Compound  Symmetry  Theory  Density of states within about 0.4 eV of the Fermi energy [states/eV per atom]
Zr5N5O2  C2/m  r2SCAN  0.111